Simulation summary

Hf8Co4SnSb3 [Cm]
functional: r²SCAN
mean distance from Sn to its 9 nearest neighbours: 2.897 Å
mean distance from Sb to its 9 nearest neighbours: 2.901 Å